GW (G0W0 from HSE06) predicts that Ca6Se3O2 (space group C2/m) has a computed Eg of 1.43 eV.

MACE-MPA-0+D3(BJ) (machine-learned potential) predicts that In₃Ga₅P₂As₆ (space group R3m) (-0.8% biaxial strain in the (0001) plane) has a lowest optical-branch frequency at the BZ center (negative for an imaginary mode) of 23.89 cm⁻¹.

PBEsol gives CaRu₂Sb₂ (space group I4/mmm) (on the lattice of LaRu2Sb2) a product of resistivity and electron mean free path along the c direction of 15.70 10⁻¹⁶ Ω m².

PET-OMAD-S+D3(BJ) (machine-learned potential) predicts that H₂InCl₅ (space group P1) (on the lattice of H2GaCl5) (remark: without LO-TO splitting) has an ω_max(Γ) of 2512 cm⁻¹.

EV93 gives CsBeBr₂Cl (space group Cmc2₁) (remark: doubtful) a mh* (harmonic average over directions) of 2.038 m₀.

optB88-vdW gives Sc₂SiSe (space group P4/mmm) a N(E) within ~0.2 eV of EF of 0.245 states/eV per atom and a mean Fermi velocity ⟨vF⟩ of 4.657 10⁵ m/s.

r²SCAN predicts that WMoRh₂ (space group Pmm2) has a ρ(300 K) of 13.2 μΩ cm.

r²SCAN predicts that BaGaAlSe4 (space group P4/nbm) (-0.75% biaxial strain in the (001) plane) has a volume per atom of 29.0 Å³/atom.